Within RPBE//rev-vdW-DF2, CH₃OH(ads) → CH₃O(ads) + H(ads) on acetylacetonate-covered Rh(111) (1.3 ligands/nm²) (1.57 nm² cell, acac: acetylacetonate) (remark: any barrier to entering the layer is left out) is found to have a saddle-point energy with respect to the gaseous reactant of 0.91 eV. Within rev-vdW-DF2, the reaction MoO2(acac)2* → MoO(acac)2* + O* on Mo(110) precovered with 1.1 acac per nm² (1.75 nm² cell, acac: acetylacetonate) (remark: this method missed its lab check on clean surfaces' barriers; the saddle has no imaginary mode on a rigid slab; the search may have missed a lower arrangement of the layer) is found to have a saddle-point energy with respect to the gaseous reactant of -5.82 eV. Within optB88-vdW//rev-vdW-DF2, the reaction MoOCl4* → MoCl4* + O* on Si-terminated Mo3Si(110) precovered with 7.4 Cl per nm² (1.35 nm² cell) (remark: the same calculation in rev-vdW-DF2 missed its lab check on clean surfaces' barriers; the layer rearranges into a higher form than its reference, and a lower one may exist; any barrier to entering the layer is left out) is found to have a saddle-point energy with respect to the gaseous reactant of 0.19 eV. Within r2SCAN+rVV10//rev-vdW-DF2, the reaction CO* → C* + O* on Al/Co-terminated CoAl(110) precovered with 6.6 O per nm² (0.91 nm² cell) (remark: the same calculation in rev-vdW-DF2 missed its lab check on clean surfaces' barriers; the energy of spin polarization is rev-vdW-DF2's; any barrier to entering the layer is left out; the slab's lower magnetic state isn't used) is found to have a saddle-point energy with respect to the gaseous reactant of -0.94 eV. Within optB88-vdW//rev-vdW-DF2, the reaction Ru(C2H5)Cp(CO)2* → Ru(cyclo[CCHCHCHCH])(C2H5)(CO)2* + H* on Ru(0001) precovered with 3.1 C2H5 per nm² (1.59 nm² cell) (remark: the same calculation in rev-vdW-DF2 missed its lab check on clean surfaces' barriers; any barrier to entering the layer is left out) is found to have a saddle-point energy with respect to the gaseous reactant of -2.08 eV. Within rev-vdW-DF2, SiCl₃N(C(CH₃)(NCH₃))(CH₃)(ads) → Me-amd(ads) + SiCl₃(ads) on NiSi(010) with Ni/Si termination (axes b < a < c) (Me-amd: N,N'-dimethylacetamidinate) (remark: this method missed its lab check; the saddle is mainly another motion than the bond's breaking) is found to have a saddle-point energy with respect to the gaseous reactant of -0.58 eV. Within RPBE//rev-vdW-DF2, the reaction Al(C2H5)3* → Al(C2H5)2* + C2H5* on Al/Sc-terminated Al3Sc(111) precovered with 3.4 N(CH3)2 per nm² (1.16 nm² cell) (remark: the layer rearranges into a higher form than its reference, and a lower one may exist; any barrier to entering the layer is left out) is found to have a saddle-point energy with respect to the gaseous reactant of 2.74 eV. the surface reaction SiH₂I₂_ad → SiH₂I_ad + I_ad on Si-terminated TaSi₂(101̄2) in the presence of 9.2 coadsorbed Cl per nm² (1.53 nm² cell) was studied in r2SCAN+rVV10//rev-vdW-DF2 (remark: the same calculation in rev-vdW-DF2 missed its lab check on clean surfaces' barriers; the layer has a lower arrangement that the search missed; the barrier may be too high, as the path starts above the reactants' lowest state; the surface itself rearranges; counts from the reactant's rearranged layer; the top may be too high, as its layer is in a higher form than the reactant's; may include a further rebuilding of the surface; the layer is metastable; DFT didn't follow the whole path), where its saddle-point energy with respect to the gaseous reactant equals 2.35 eV. the reaction Ir(MeCp)(chd)* → Ir(cyclo[C(CH2)CHCHCHCH])(chd)* + H* on Ir(211) precovered with 7.7 NH per nm² (1.82 nm² cell, chd: 1,3-cyclohexadiene) was studied in rev-vdW-DF2 (remark: this method missed its lab check on clean surfaces' barriers), where its saddle-point energy with respect to the gaseous reactant equals -0.82 eV. the surface reaction AlH(CH₃)₂_ad → Al(CH₃)₂_ad + H_ad on Al-terminated Al₃Ta(110) in the presence of 5.7 coadsorbed I per nm² (1.4 nm² cell) was studied in rev-vdW-DF2 (remark: this method missed its lab check on clean surfaces' barriers; any barrier to entering the layer is left out), where its saddle-point energy with respect to the gaseous reactant equals -1.08 eV. cleavage of Si₂Cl₆* into SiCl₂SiCl₃* + Cl* on a NiSi₂(111) slab terminated by Si and pre-covered by 5.2 CH₂CHCH₂ per nm² (1.15 nm² cell) was studied in RPBE//rev-vdW-DF2 (remark: the layer has a lower arrangement that the search missed; the surface itself rearranges; the search may have missed a lower arrangement of the layer; the barrier may be too low, as DFT didn't follow the whole path), where its saddle-point energy with respect to the gaseous reactant equals 3.69 eV. the reaction Si3H8* → SiH3SiHSiH3* + H* on Ni-terminated δ-Ni2Si(100) (axes b < a < c) precovered with 5.7 CO per nm² (1.05 nm² cell) was studied in optB88-vdW//rev-vdW-DF2 (remark: the same calculation in rev-vdW-DF2 missed its lab check on clean surfaces' barriers), where its saddle-point energy with respect to the gaseous reactant equals -1.04 eV and its E_TS(covered) − E_TS(clean), both relative to the gas phase equals 1.69 eV. the reaction Si3H8* → SiH3SiH2* + SiH3* on Ru/Si-terminated CsCl-type RuSi(110) precovered with 2.1 tmm per nm² (0.97 nm² cell, tmm: trimethylenemethane) was studied in RPBE//rev-vdW-DF2 (remark: the barrier may be far too high, as the path may not begin at the reactant's lowest pose; the layer rearranges into a higher form than its reference, and a lower one may exist), where its saddle-point energy with respect to the gaseous reactant equals 0.05 eV. Within RPBE//rev-vdW-DF2, the reaction NiCp(NO)* → Ni(NO)* + (Cp)* on Al/Ni-terminated NiAl(110) precovered with 22.4 Ni per nm² (0.94 nm² cell) (remark: the surface itself rearranges; the layer rearranges into a higher form than its reference, and a lower one may exist; only an estimate, as no saddle converged) is found to have a saddle-point energy with respect to the gaseous reactant of -2.06 eV. the SiCl₄* → SiCl₃* + Cl* step on a CoSi(100) slab with Co/Si termination and 3.2 Me-amd per nm² already adsorbed (1.56 nm² cell, Me-amd: N,N'-dimethylacetamidinate) was studied in RPBE//rev-vdW-DF2 (remark: the layer has a lower arrangement that the search missed; the barrier may be too low, as DFT didn't follow the whole path; a lower path may have been missed; any barrier to entering the layer is left out), where its saddle-point energy with respect to the gaseous reactant equals 1.56 eV. Within rev-vdW-DF2, the reaction SiH₃CH₃* → CH₃* + SiH₃* on Si-terminated C54-TiSi₂(111) precovered with 17.6 Ti per nm² (1.36 nm² cell) (remark: this method missed its lab check on clean surfaces' barriers; the barrier may be far too high, as the path may not begin at the reactant's lowest pose; the program warned about an electronic state; the path may rise further; only an estimate, as no saddle converged; further bonds break past the saddle) is found to have a saddle-point energy with respect to the gaseous reactant of -0.49 eV.